With PET-MAD-S 1.6 (machine-learned potential), we obtain for Pb4ZnSnHg2Te8 (C2/m) (remark: doubtful: the cell and its end members may not have kept one structure) an alloy formation enthalpy from the P2/m parent compounds Pb2SnHgTe4 and Pb2ZnHgTe4 of 4.841 meV/atom.